Computed values

We ran transition-state theory on r2SCAN+rVV10 on the reaction WOCl4 → WOCl3* + Cl* at a full inhibitor layer of aniline (bound by aniline → C6H6N* + ½ H2; 2.7 per nm²), less one molecule per cell, on clean (110) facet of W (1.48 nm² cell, gas at 10 Pa) (remark: not checked against measurements; an unconfirmed saddle; with estimated vibrations) and found that its log10 of the attempt frequency for reaction from the adsorbed state in s⁻¹ at 400 °C is 13.2 and its log10 of the rate constant from the adsorbed state in s⁻¹ at 400 °C is 12.4.